Calculated properties

monoclinic Hf1 Se3 Te1 V1 (space group Cm, monoclinic), sheet, layer count 2 by MS-PBEl (remark: doubtful) → work function 5.25 eV